Computed values

compound & symmetry & case & method & remark & result & experiment \\
\hline
(11-20)-oriented BeHgS2 surface & R3m & 9.3 Å thin film & hybrid DFT (HSE06) & - & calculated minimum direct band gap 2.414 eV & - \\
Ge2SbSe3Y6 & P-1 & neutral germanium vacancy (V(Ge)), supercell size: 36 atoms, reference: pure elements & DFT (r2SCAN) & - & defect formation energy 3.1 eV & - \\
CaScSn6 & P4/mmm & hafnium substituting for scandium (Hf(Sc)), 1-in-4 replacement & PET-OMAD-S (machine-learned potential) & - & substitution energy E_sub 1.1 eV & - \\
BaInO6Te & P312 & - & DFT (r2SCAN) & - & density of states N(E) averaged over approximately E_F ± 0.4 eV 0.714 states/eV per atom & - \\
(010)-oriented CGe4Sn surface & Cm & 3.8 Å thin film & hybrid DFT (HSE06) & - & calculated energy gap 1.2 eV & - \\
InMg2N & R-3m & - & DFT (PBEsol) & - & density of states N(E) averaged over approximately E_F ± 0.2 eV 0.282 states/eV per atom & - \\
Ca2SSe3Sr4Te2 & C2/m & - & hybrid DFT (HSE06) & - & theoretical density 4.237 g/cm3; mean distance to the closest neighbouring atom 3.027 Å; cell length a 19.29 Å; cell length b 4.457 Å; unit-cell edge length c 8.950 Å; β angle of the conventional unit cell 103.3 degrees & - \\
(010)-oriented NbNiRh surface & Amm2 & 5.4 Å thin film & DFT (PBEsol) & doubtful: the cell's symmetry or starting geometry may have kept it from a lower structure & electron work function 4.5 eV & - \\
(10-10)-oriented Al3AuRh2Zr3 surface & P-62m & 6.3 Å thin film & WC & - & calculated energy gap 0.0 eV & - \\
SZn & P3m1 & - & HISS & - & calculated widest DOS gap near the Fermi level E_F 3.986 eV; calculated ε(lowest unoccupied) − ε(highest occupied) 3.986 eV & SZn (sphalerite, F-43m): band gap 3.6 eV \\
CsNa2SbSe4 & I-42m & - & hybrid DFT (HSE06) & - & cell length a 7.694 Å; unit-cell edge length c 9.316 Å & - \\
Ti2CoGa3 & P63/mmc & (10-10) surface, 13.0 Å film & hybrid DFT (HSE06) & - & calculated energy gap 0.0 eV & - \\
AgGaMg2Se4 & I-42m & - & SOGGA & - & bulk modulus K 54 GPa & - \\
MoSe4Sn & - & chlorine substituting for selenium (Cl(Se)) (next to 2 Mo and 1 Sn) in a sheet, 1-in-24 replacement & SCAN+rVV10 & doubtful: it includes the strain energy of another functional's geometry & substitution energy E_sub -0.9 eV & - \\
GaHfPt & P-62c & indium substituting for gallium (In(Ga)), 1-in-12 replacement & r²SCAN+SOC & doubtful: it includes the strain energy of another functional's geometry & substitution energy E_sub 0.6 eV & - \\
(11-20)-oriented BaNiSn2 surface & R-3m & 8.7 Å thin film & DFT (r2SCAN) & - & mean distance to the closest neighbouring atom 2.822 Å; film thickness t from the outermost nuclear positions 7.033 Å; shortest interatomic contact 2.560 Å & - \\
Cu11Sb3 & Pm & neutral copper vacancy (V(Cu)) (site 2 of 11), 28-atom supercell & DFT (PBEsol) & - & density of states N(E) averaged over approximately E_F ± 0.4 eV 0.273 states/eV per atom & - \\
AgAl8Co6Ir & Pm-3m & - & PET-OMat-S (machine-learned potential) & - & formation energy per atom -0.5 eV atom⁻¹ & - \\
(110)-oriented CoH6LiNa2 surface & Fm-3m & 9.9 Å thin film & hybrid DFT (HSE06) & - & ionization energy 6.2 eV & - \\
Ba2Bi5Ge & I4mm & neutral germanium vacancy (V(Ge)), 32-atom supercell & DFT (r2SCAN) & doubtful: the cells may differ in a second way, such as a distortion that only some of them made, so their differences needn't come from the stated change & max. displacement of host atoms 0.624 Å & - \\
Ni4Au3 & I4/mmm & (100) surface, 6.9 Å film & hybrid DFT (HSE06) & doubtful: it includes the strain energy of another functional's geometry & γ_surf 1.0 J m⁻² & - \\
HgPbSr & Cmc2_1 & lanthanum substituting for strontium (La(Sr)), 1-in-8 replacement & DFT (r2SCAN) & - & substitution energy E_sub 0.1 eV & - \\
Fr4OCl2 & I4/mmm & - & PET-MAD-S 1.6 (machine-learned potential) & - & modulus of rigidity (Hill average) 7.02 GPa; modulus of elasticity (Hill average) 18.80 GPa; stiffness matrix element C11 37.94 GPa; stiffness matrix element C12 7.42 GPa; stiffness matrix element C13 13.94 GPa; stiffness matrix element C33 28.19 GPa & - \\
FrH2Na & P4/nmm & neutral interstitial hydrogen (H(i)), 32-atom supercell & DFT (r2SCAN) & doubtful: the cell's symmetry or starting geometry may have kept it from a lower structure & max. displacement of host atoms 0.097 Å & - \\
(001)-oriented Co3Si surface & Cmcm & 5.5 Å thin film & hybrid DFT (HSE06) & doubtful: the cells may be in different spin or electronic states, so their differences needn't come from the stated change & electron work function 4.4 eV & - \\
(001)-oriented HfTa5W6 surface & Immm & 20.5 Å thin film & HISS & - & density of states N(E) averaged over approximately E_F ± 0.2 eV 0.776 states/eV per atom & - \\
Al2MgS2Se2 & C2 & - & DFT (LDA) & - & calculated energy gap 2.5 eV & - \\
Ba3Ir2O9Sr & P-3m1 & - & MACE-MPA-0 (machine-learned potential) & - & stiffness matrix element C44 47.49 GPa; highest zone-center phonon frequency of the computed cell 715.6 cm-1; Poisson's ratio (Hill) 0.272; isotropic aggregate V_P 4.454 km s⁻¹; S-wave velocity of the polycrystalline material 2.494 km s⁻¹; elastic Debye temperature θ_D 323.8 K & - \\
N3Sr3V & Cmcm & neutral strontium vacancy (Vac(Sr)) (site 2 of 2), supercell size: 28 atoms, reference: pure elements & GAM & doubtful: it includes the strain energy of another functional's geometry & defect formation energy 2.0 eV & - \\
CN7Zr8 & P4/mmm & neutral nitrogen vacancy (V(N)) (site 2 of 4), 32-atom supercell & r²SCAN+SOC & - & density of states N(E) averaged over approximately E_F ± 0.4 eV 0.326 states/eV per atom & - \\
Au2Pd3Sr & P6/mmm & neutral interstitial strontium (Sr(i)), supercell size: 36 atoms, reference: pure elements & hybrid DFT (HSE06) & doubtful: it includes the strain energy of another functional's geometry & defect formation energy -0.2 eV & - \\
(010)-oriented F6Ge2Pb surface & C2/m & 10.4 Å thin film & hybrid DFT (HSE06) & - & ionization energy 6.6 eV & - \\